Simulation summary

HSE06-D3(BJ)//r2SCAN+rVV10 run on NiF2(110) surface, reaction Ni* + F* + CH3OH(g) → Ni(OCH3)* + HF(g) at a top Ni atom (originally bonded to 5 F), lateral cell area of 1.20 nm² (remark: not checked against measurements) finished: reaction energy of the ligand's uptake = 0.02 eV
RPBE//r2SCAN+rVV10 run on amorphous Al2O3 at zero adsorbate coverage, reaction Al(OCH3)* + CH3OH(g) → Al(OCH3)2* + H* (on O) at a top Al atom (originally bonded to 3 O), lateral cell area of 1.11 nm² (remark: not checked against measurements; one patch of a glass that a learned potential made) finished: reaction energy of the ligand's uptake = -1.47 eV
rev-vdW-DF2//r2SCAN+rVV10 run on GaF3(01-12) at its fivefold site, reaction Ga(OH)2* + F* + H2O(g) → Ga(OH)3* + HF(g) at a top Ga atom (originally bonded to 5 F), 2.01 nm² cell (remark: not checked against measurements) finished: reaction energy of the ligand's uptake = 0.05 eV
HSE06-D3(BJ)//r2SCAN+rVV10 run on MnCl2(10-14) surface, reaction Mn(Me2amd)* + Cl* + H(Me2amd)(g) → Mn(Me2amd)2* + HCl(g) (Me2amd = N,N'-dimethylacetamidinate) at a top Mn atom (originally bonded to 5 Cl), lateral cell area of 1.58 nm² (remark: not checked against measurements) finished: reaction energy of the ligand's uptake = 0.62 eV
rev-vdW-DF2//r2SCAN+rVV10 run on SrF2(111), reaction Sr(CH3COO)* + F* + CH3COOH(g) → Sr(CH3COO)2* + HF(g) at a top Sr atom (originally bonded to 7 F), 1.29 nm² cell (remark: not checked against measurements) finished: reaction energy of the ligand's uptake = 0.14 eV
ωB97M-V//r2SCAN+rVV10 run on GaN(0001) with three Cl for every four top Ga atoms, reaction Ga* + Cl* + HNMe2(g) → Ga(NMe2)* + HCl(g) at a top Ga atom (originally bonded to 3 N and 2 Cl), lateral cell area of 1.05 nm² (remark: not checked against measurements; the polar slab has an unscreened field) finished: reaction energy of the ligand's uptake = 1.20 eV
rev-vdW-DF2//r2SCAN+rVV10 run on alpha-AlF3 (01-12), 6-fold coordinated site, reaction Al* + F* + Sn(acac)2(g) → Al(acac)* + SnF(acac)(g) at a top Al atom (originally bonded to 6 F), lateral cell area of 1.92 nm² (remark: not checked against measurements) finished: reaction energy of the ligand's uptake = -1.31 eV
r2SCAN+rVV10 run on ScF3(100) at its sixfold site, reaction ScI2* + F* + SiI4(g) → ScI3* + SiFI3(g) at a top Sc atom (originally bonded to 6 F), 1.62 nm² cell (remark: not checked against measurements; a state may be metastable) finished: reaction energy of the ligand's uptake = 0.31 eV